First-principles data

CH₃ on β-Si₃N₄(0001) with surface coverages of 6.0 NH₂/nm² and 6.0 NH/nm², coverage 0.67 × 10¹⁴ cm⁻², molecular state by r2SCAN+rVV10 => minimum nonbonded H(ads)···N(surf) distance 2.75 angstrom, largest change in C–H bond distance upon adsorption 0.002 angstrom
RuCp2 adsorbed on GaN(0001), with NH2 on three in four of the top Ga atoms and NH3 on the rest, coverage 0.95 × 10¹⁴ cm⁻², molecular state by r2SCAN+rVV10 (remark: the slab has an unscreened polarization field) => minimum nonbonded H(ads)···N(surf) distance 2.60 angstrom